According to r²SCAN, OsSrO3 (No. 12) has a Néel temperature of 52 K, a mean-field ordering temperature of 436 K and a Curie–Weiss temperature of -370 K. According to r²SCAN, scheelite-type RuRbO4 has a Néel temperature of 14 K, a mean-field ordering temperature of 20 K, a Curie–Weiss temperature of -20 K, a magnon bandwidth of 11 meV, a maximum magnon propagation speed of 5.5 km s⁻¹ and a smallest spin wave velocity of 3.8 km s⁻¹.